Calculated properties

With r2SCAN+D3(BJ)-ATM, we obtain for CaGa2S2Te2 (C2) a static k value of 10.8. Calculations on Ag3PS4 (Pmn21) with DFT (PBEsol) (remark: doubtful) yield a static k value of 10.1.